Calculations on the (10-1) surface plane of monoclinic Ti10O13 (space group No. 12) with r²SCAN yield a surface energy γ of 1.23 J/m². Calculations on the (113) surface plane of tetragonal Ti4ZnGa11 (space group No. 99) with r²SCAN yield a surface energy γ of 1.23 J/m². With r²SCAN, we obtain for the (10-10) surface plane of hexagonal Zr4AlN2 (space group No. 194) a surface energy γ of 1.78 J/m². With r2SCAN+rVV10, we obtain for the (001) surface plane of orthorhombic CsHgSbSe3 (space group No. 36) a surface energy γ of 0.28 J/m².